Calculated properties

At the r²SCAN+rVV10 level, GaSe (space group P-62c) shows a formation energy of -0.67 eV/atom. In experiments on GaSe (phase not stated), the formation enthalpy is -38 kcal/mol (298 K).

At the r²SCAN+rVV10 level, Cu2TeSe2 (space group C2) shows a formation energy of -0.08 eV/atom.